Calculated properties

Ir7Sn (Fm-3m) by PBEsol → volume 14.6 Å³ per atom
AlB3N2As2 (P-6m2) by rev-vdW-DF2 → volume 15.0 Å³ per atom